Relaxed structures from a DFT study of interstitial H near the interface of SiO2 on GaN(1-100)

They can include metastable forms and reference structures, such as a clean host or a free molecule. Learned potentials proposed many of the starting structures, and made any amorphous part.

A periodic cell (Ga80H5N80O70Si35, net moment 1 μB), relaxed in HSE06:
270
Lattice="12.7344 0 0 0 10.3688 0 -0.7418 0.9081 25.2844" pbc="T T T"
N 10.898 4.708 0.423
Ga 10.908 2.733 0.602
N 4.577 4.838 0.637
Ga 1.396 8.05 0.607
N 1.465 10.041 0.607
Ga 1.408 2.799 0.696
N 7.717 4.612 0.704
N 1.399 4.751 0.677
Ga 10.935 7.941 0.662
Ga 7.741 8.02 0.703
N 10.854 9.895 0.658
Ga 4.596 2.881 0.81
Ga 4.554 8.057 0.807
N 4.625 10.013 0.833
Ga 7.734 2.699 0.946
N 7.7 9.989 0.911
Ga 12.523 0.243 1.503
Ga 9.341 5.366 1.548
Ga 12.486 5.428 1.476
N 12.514 2.192 1.58
Ga 2.971 5.483 1.599
N 9.345 7.314 1.632
N 12.554 7.381 1.592
Ga 9.349 0.216 1.729
Ga 2.989 0.284 1.695
N 2.985 2.235 1.69
N 9.407 2.16 1.729
Ga 6.174 5.427 1.656
N 2.922 7.424 1.674
N 6.162 7.37 1.69
Ga 6.149 0.269 1.841
N 6.116 2.208 1.838
Ga 12.514 2.825 3.419
N 2.974 4.812 3.438
N 9.351 4.777 3.421
N 12.508 4.788 3.353
Ga 12.536 8.009 3.427
N 12.531 9.974 3.379
Ga 9.374 2.824 3.524
Ga 2.97 2.855 3.507
N 6.156 4.803 3.496
Ga 2.944 8.026 3.503
Ga 6.161 7.999 3.526
Ga 9.353 7.972 3.469
N 9.354 9.93 3.529
N 2.969 9.983 3.502
Ga 6.152 2.853 3.611
N 6.151 9.949 3.613
Ga 1.355 5.429 4.341
Ga 10.949 5.42 4.348
Ga 1.356 0.25 4.373
Ga 10.966 0.224 4.383
N 1.36 2.207 4.381
N 7.778 2.188 4.449
N 10.964 2.181 4.412
Ga 4.55 5.443 4.402
Ga 7.772 5.422 4.392
N 1.359 7.381 4.413
N 4.542 7.388 4.425
N 7.766 7.366 4.422
N 10.961 7.37 4.389
Ga 4.542 0.247 4.459
Ga 7.773 0.228 4.455
N 4.54 2.203 4.46
Ga 1.365 2.834 6.219
Ga 10.944 2.828 6.237
N 1.366 4.791 6.192
N 4.562 4.795 6.239
N 7.765 4.784 6.233
N 10.94 4.785 6.2
Ga 1.373 8.017 6.249
Ga 10.959 8.007 6.233
N 1.371 9.973 6.213
N 10.954 9.961 6.223
Ga 4.555 2.841 6.275
Ga 7.77 2.83 6.272
Ga 4.548 8.016 6.266
Ga 7.761 8.008 6.258
N 4.548 9.967 6.274
N 7.762 9.96 6.277
N 2.952 2.194 7.146
Ga 2.953 5.43 7.137
Ga 12.521 5.424 7.146
N 6.165 2.194 7.163
N 9.36 2.19 7.182
N 12.523 2.19 7.155
Ga 6.168 5.425 7.151
Ga 9.36 5.418 7.153
N -0.196 7.377 7.2
N 2.955 7.383 7.198
N 6.151 7.376 7.164
N 9.369 7.37 7.154
Ga -0.203 10.603 7.156
Ga 2.95 10.607 7.161
Ga 6.153 10.605 7.161
Ga 9.367 10.602 7.156
Ga -0.221 2.832 8.98
Ga 2.962 2.833 8.968
Ga 6.168 2.836 8.991
Ga 9.347 2.83 9.02
N -0.218 4.789 8.989
N 2.956 4.791 8.969
N 6.173 4.79 8.99
N 9.357 4.78 8.995
Ga 6.145 8.011 9.002
Ga 9.374 8.011 8.984
N -0.201 9.961 8.987
N 2.958 9.966 8.989
N 6.147 9.961 8.981
N 9.357 9.968 8.986
Ga -0.177 8.012 9.053
Ga 2.958 8.021 9.053
N 1.371 2.174 9.86
N 4.568 2.181 9.864
N 7.743 2.207 9.948
N 10.938 2.196 9.938
Ga 1.373 5.45 9.905
Ga 4.56 5.435 9.872
Ga 7.772 5.401 9.932
Ga 10.933 5.408 9.949
N 7.768 7.354 9.853
N 10.957 7.362 9.945
Ga 1.381 10.577 9.933
Ga 4.553 10.589 9.904
Ga 7.74 10.619 9.868
Ga 10.95 10.604 9.904
N 4.551 7.385 9.973
N 1.404 7.395 10.074
Ga 1.378 2.864 11.638
Ga 7.777 8.028 11.637
Ga 4.556 2.839 11.664
N 1.364 4.827 11.714
N 4.563 4.795 11.673
N 10.953 9.947 11.717
N 4.534 9.953 11.723
N 7.724 9.973 11.664
Ga 7.717 2.827 11.81
Ga 10.944 2.843 11.776
N 7.791 4.769 11.793
N 10.909 4.79 11.801
Ga 4.576 8.018 11.837
Ga 10.962 7.999 11.767
N 1.388 9.927 11.755
Ga 1.415 8.007 12.007
N 2.952 2.22 12.516
N -0.162 2.141 12.615
N 9.341 2.138 12.634
Ga 6.149 5.368 12.644
N 6.25 7.325 12.592
N 9.325 7.415 12.636
Ga 9.329 10.574 12.58
N 6.096 2.131 12.721
Ga -0.21 5.362 12.745
Ga 2.987 5.404 12.651
Ga -0.2 10.54 12.687
Ga 6.138 10.537 12.658
Ga 2.963 10.608 12.713
Ga 9.344 5.436 12.809
N -0.234 7.317 12.896
N 3.105 7.363 13.097
H 9.368 2.406 13.618
O 2.888 4.438 14.149
Si 0.041 2.757 14.245
Si 2.897 2.854 14.158
O -0.182 4.335 14.246
O 5.989 4.397 14.171
Si 6.375 7.952 14.236
Si 9.221 8.168 14.245
O 6.104 9.523 14.176
O 9.165 9.761 14.171
H 2.888 10.271 14.195
Si 5.759 2.829 14.325
O -0.227 9.607 14.258
Si 12.157 8.068 14.5
O 9.455 5.044 14.591
O 1.511 2.295 14.78
O 4.275 2.344 14.812
O 5.214 7.066 14.927
Si 3.64 7.476 14.877
O 7.83 7.573 14.857
O 10.615 7.734 14.911
O 11.656 1.931 15.063
O 6.667 2.157 15.444
O 0.168 7.384 15.748
O 3.704 8.906 15.679
O 2.857 6.444 15.834
Si 9.349 4.726 16.162
O 7.89 4.151 16.509
Si 11.357 2.31 16.601
O 10.374 3.555 16.59
H 8.998 8.959 16.683
Si 7.253 2.725 16.833
O 8.223 1.507 17.186
O 0.014 2.733 17.285
O 9.594 5.886 17.26
Si 3.907 9.154 17.285
O 10.754 1.051 17.407
Si 0.105 7.582 17.367
Si 2.793 6.409 17.464
O 0.41 9.155 17.578
O 2.804 10.283 17.645
O 1.252 6.581 17.919
O 3.638 7.699 17.957
O 5.291 9.621 18.008
O 6.272 2.993 18.07
O 3.424 5.091 18.145
Si 9.358 1.124 18.223
O 11.49 7.281 18.175
Si 1.45 9.98 18.479
Si 10.117 6.562 18.624
Si 0.441 2.5 18.821
O 9.029 10.097 18.884
O 0.821 0.958 19.055
O 1.663 3.452 19.109
O 8.961 7.564 19.136
O 9.447 2.303 19.326
Si 3.106 4.041 19.346
O 4.163 2.838 19.432
Si 5.746 2.581 19.53
Si 5.635 9.865 19.601
O 1.854 9.002 19.675
O 6.055 1.036 19.821
O 11.987 2.932 19.804
O 10.43 5.634 19.938
Si 8.557 8.931 19.872
O 6.94 8.998 20.06
Si 10.611 2.419 20.447
O 4.315 9.601 20.522
O 6.42 3.422 20.745
O 3.098 4.727 20.797
Si 2.928 8.803 20.843
O 3.353 7.273 20.948
O 10.861 0.93 20.98
O 8.17 5.348 21.164
O 5.478 5.807 21.229
O 9.42 9.1 21.247
Si 9.771 5.106 21.329
O 10.11 3.53 21.497
Si 6.702 4.792 21.548
Si 3.883 5.902 21.536
O 12.06 9.013 21.779
Si 10.709 9.925 21.811
O 2.062 9.185 22.139
O 10.351 5.787 22.714
Si 0.585 9.314 22.791
O 3.489 5.792 23.113
O 0.317 10.897 23.121
O 6.718 4.684 23.171
O 10.534 10.428 23.329
O 8.216 11.047 23.839
O 2.632 0.9 23.858
O 5.431 11.076 23.898
O 8.275 6.613 23.961
Si 9.881 6.474 24.113
O 5.634 6.815 24.137
O 0.559 8.451 24.151
Si 9.747 1.039 24.301
Si 1.1 1.3 24.271
Si 6.906 5.856 24.259
O 10.092 2.601 24.378
O 0.794 2.861 24.377
Si 4.044 6.62 24.373
O 10.445 7.928 24.386
Si 4.035 1.306 24.511
O 3.483 8.097 24.527
H 7.038 8.735 24.472
Si 6.864 1.172 24.554
O 4.081 2.898 24.555
O 6.953 2.743 24.669
H 0.689 5.992 24.995

A periodic cell (Ga80H5N80O70Si35, charge -1), relaxed in HSE06:
270
Lattice="12.7344 0 0 0 10.3688 0 -0.7418 0.9081 25.2844" pbc="T T T"
N 10.899 4.705 0.417
Ga 10.909 2.731 0.601
N 4.579 4.838 0.631
Ga 1.396 8.049 0.603
N 1.465 10.041 0.603
Ga 1.408 2.797 0.697
N 7.718 4.612 0.7
N 1.4 4.749 0.673
Ga 10.936 7.938 0.661
Ga 7.742 8.018 0.701
N 10.853 9.893 0.657
Ga 4.598 2.88 0.809
Ga 4.556 8.055 0.802
N 4.626 10.012 0.828
Ga 7.736 2.698 0.947
N 7.701 9.988 0.907
Ga 12.523 0.241 1.507
Ga 12.487 5.426 1.477
N 12.515 2.19 1.576
Ga 9.343 5.363 1.55
Ga 2.972 5.481 1.598
N 9.346 7.312 1.626
N 12.556 7.379 1.585
Ga 9.349 0.214 1.731
Ga 2.99 0.283 1.695
N 2.987 2.233 1.685
N 9.408 2.159 1.726
Ga 6.175 5.426 1.657
N 2.923 7.423 1.663
N 6.162 7.369 1.683
Ga 6.151 0.267 1.841
N 6.117 2.207 1.834
N 12.509 4.786 3.348
Ga 12.514 2.823 3.422
N 2.977 4.809 3.43
N 9.354 4.773 3.416
Ga 12.537 8.005 3.427
N 12.532 9.971 3.375
Ga 9.376 2.821 3.526
Ga 2.973 2.853 3.508
N 6.159 4.8 3.491
Ga 2.947 8.024 3.497
Ga 6.164 7.997 3.526
Ga 9.355 7.968 3.471
N 9.356 9.927 3.526
N 2.971 9.982 3.496
Ga 6.155 2.85 3.612
N 6.154 9.947 3.608
Ga 1.358 5.426 4.343
Ga 1.357 0.248 4.375
Ga 10.967 0.219 4.389
N 1.362 2.204 4.375
N 7.78 2.184 4.445
N 10.966 2.177 4.408
Ga 4.553 5.44 4.404
Ga 7.775 5.419 4.397
Ga 10.95 5.417 4.353
N 1.364 7.378 4.4
N 4.542 7.385 4.411
N 7.767 7.363 4.414
N 10.963 7.367 4.381
Ga 4.545 0.245 4.461
Ga 7.775 0.224 4.461
N 4.542 2.2 4.454
Ga 1.368 2.831 6.222
Ga 10.945 2.823 6.243
N 1.37 4.786 6.184
N 4.564 4.79 6.232
N 7.769 4.778 6.229
N 10.942 4.779 6.196
Ga 1.38 8.013 6.242
Ga 10.961 7.999 6.237
N 1.372 9.97 6.207
N 10.956 9.955 6.221
Ga 4.559 2.837 6.277
Ga 7.774 2.824 6.277
Ga 4.549 8.012 6.261
Ga 7.764 8 6.263
N 4.551 9.964 6.268
N 7.766 9.954 6.274
N -0.208 2.184 7.149
N 2.955 2.19 7.14
Ga 2.957 5.426 7.138
N 6.145 7.37 7.143
N 9.371 7.362 7.144
N 6.167 2.188 7.156
N 9.363 2.181 7.179
Ga -0.211 5.419 7.151
Ga 6.171 5.42 7.156
Ga 9.363 5.412 7.166
N -0.183 7.371 7.176
N 2.958 7.379 7.189
Ga -0.203 10.598 7.164
Ga 2.953 10.603 7.16
Ga 6.159 10.6 7.167
Ga 9.37 10.591 7.172
Ga -0.222 2.823 8.984
Ga 2.966 2.829 8.97
Ga 6.177 2.828 8.995
Ga 9.35 2.819 9.03
N -0.213 4.778 8.981
N 2.961 4.786 8.963
N 6.177 4.779 8.983
N 9.36 4.769 8.997
Ga -0.164 8.006 9.039
Ga 6.144 8.005 8.993
Ga 9.376 7.984 9.001
N 9.361 9.948 8.991
N -0.199 9.957 8.987
N 2.961 9.96 8.977
N 6.152 9.957 8.978
Ga 2.963 8.014 9.057
N 7.738 7.348 9.812
N 1.376 2.168 9.856
N 4.571 2.176 9.859
N 7.745 2.182 9.939
N 10.944 2.172 9.93
Ga 1.373 5.443 9.906
Ga 4.568 5.428 9.872
N 10.995 7.356 9.891
Ga 1.385 10.571 9.929
Ga 4.557 10.583 9.898
Ga 7.751 10.592 9.893
Ga 10.945 10.58 9.932
Ga 7.778 5.405 9.952
Ga 10.935 5.411 9.966
N 4.554 7.378 9.967
N 1.412 7.387 10.065
Ga 1.379 2.862 11.637
Ga 4.564 2.837 11.662
N 1.371 4.824 11.713
N 4.567 4.792 11.671
Ga 7.824 7.985 11.655
N 1.397 9.918 11.742
N 4.537 9.945 11.705
N 7.733 9.948 11.688
N 10.948 9.928 11.749
Ga 7.729 2.807 11.808
Ga 10.943 2.821 11.774
N 7.777 4.73 11.786
N 10.933 4.747 11.792
Ga 4.599 8.01 11.837
Ga 10.917 7.962 11.765
Ga 1.404 7.999 12.011
N 9.341 7.287 12.394
N 2.956 2.214 12.509
N -0.152 2.126 12.613
N 9.347 2.107 12.612
Ga 2.993 5.399 12.648
Ga 6.166 5.363 12.645
N 6.262 7.318 12.605
Ga 6.143 10.532 12.644
N 6.094 2.123 12.719
Ga -0.22 5.357 12.743
Ga -0.191 10.527 12.68
Ga 9.324 10.515 12.65
Ga 2.971 10.598 12.699
Ga 9.351 5.482 12.792
N -0.238 7.312 12.894
N 3.116 7.359 13.092
H 9.368 2.384 13.593
O 2.894 4.427 14.145
Si 0.05 2.748 14.237
Si 2.901 2.843 14.151
O -0.159 4.327 14.246
O 5.973 4.393 14.174
Si 6.396 7.985 14.234
O 6.031 9.54 14.163
H 2.899 10.268 14.181
Si 5.757 2.823 14.318
O -0.134 9.611 14.259
O 9.078 10.097 14.377
Si 12.106 8.102 14.464
O 9.476 5.006 14.577
O 1.518 2.285 14.781
O 4.276 2.332 14.812
O 10.536 7.954 14.789
O 5.233 7.088 14.937
Si 3.658 7.478 14.857
O 7.836 7.745 14.911
O 11.661 1.935 15.067
Si 9.15 8.713 15.178
O 6.665 2.17 15.451
O 0.044 7.352 15.731
O 3.683 8.903 15.678
O 2.854 6.449 15.811
Si 9.364 4.731 16.141
O 7.905 4.164 16.526
Si 11.357 2.316 16.597
O 10.383 3.567 16.621
H 9.162 8.959 16.619
Si 7.253 2.743 16.83
O 8.202 1.515 17.207
O 9.611 5.908 17.235
O 0.016 2.722 17.293
Si 0.071 7.573 17.337
Si 3.896 9.141 17.275
O 10.746 1.057 17.405
Si 2.77 6.405 17.434
O 0.42 9.14 17.542
O 2.806 10.279 17.66
O 1.224 6.568 17.876
O 3.613 7.689 17.953
O 5.286 9.6 17.998
O 6.269 3.02 18.069
O 3.391 5.084 18.127
Si 9.352 1.127 18.22
O 11.481 7.307 18.207
Si 1.441 9.959 18.467
Si 10.107 6.568 18.615
Si 0.436 2.477 18.824
O 9.031 10.098 18.887
O 0.8 0.929 19.055
O 1.666 3.414 19.128
O 8.943 7.558 19.137
O 9.443 2.3 19.333
Si 3.094 4.045 19.338
O 4.167 2.859 19.445
Si 5.748 2.589 19.521
Si 5.626 9.867 19.584
O 1.836 8.978 19.667
O 6.046 1.039 19.796
O 11.99 2.918 19.813
O 10.416 5.629 19.927
Si 8.549 8.931 19.865
O 6.931 9.006 20.058
Si 10.607 2.416 20.449
O 4.3 9.616 20.504
O 6.431 3.408 20.75
O 3.073 4.751 20.783
Si 2.92 8.809 20.831
O 10.85 0.929 20.99
O 3.37 7.289 20.964
O 8.165 5.347 21.167
O 5.471 5.79 21.221
O 9.412 9.095 21.246
Si 9.767 5.107 21.323
O 10.109 3.532 21.497
Si 6.701 4.783 21.548
Si 3.879 5.903 21.532
O 12.054 9.013 21.777
Si 10.698 9.92 21.811
O 2.055 9.2 22.127
O 10.351 5.789 22.707
Si 0.581 9.321 22.785
O 3.49 5.786 23.11
O 0.313 10.903 23.119
O 6.713 4.68 23.171
O 10.529 10.419 23.332
O 8.216 11.049 23.834
O 2.631 0.902 23.854
O 5.431 11.078 23.894
O 8.275 6.608 23.953
Si 9.88 6.471 24.109
O 5.635 6.814 24.127
O 0.56 8.456 24.143
Si 9.747 1.036 24.302
Si 1.099 1.301 24.27
Si 6.906 5.854 24.257
O 10.094 2.597 24.375
O 0.795 2.863 24.375
Si 4.045 6.617 24.37
O 10.443 7.926 24.381
Si 4.034 1.306 24.509
O 3.487 8.096 24.518
H 7.04 8.734 24.469
Si 6.864 1.172 24.553
O 4.081 2.898 24.551
O 6.953 2.743 24.668
H 0.689 5.989 24.991
